Hf2SnS6 [P-3m1], Cl substituting for S (site 3 of 3), 1 in 24 by PBE (remark: doubtful) -> net spin magnetic moment per cell 0.150 μB, largest on-site spin moment 0.039 μB
W2Mo [Cmme], (110) surface, 3.8 Å film by EAM (force field) -> E<sub>surf</sub> 2.9 J m-2
hexagonal Fe<sub>6</sub>As<sub>2</sub>P [P-6, #174] by r2SCAN (remark: doubtful: it includes the strain energy of another functional's geometry) -> enthalpy of mixing ΔH<sub>mix</sub> from the P-62m end members Fe<sub>2</sub>P and Fe<sub>2</sub>As 7.613 meV per atom
rhombohedral Li<sub>2</sub>HfWO<sub>6</sub> [R3, #146], Ni<sub>Li</sub> center (3-fold site), 1 out of 8 by PBE -> net spin magnetic moment per cell 1.006 μB, largest on-site spin moment 1.332 μB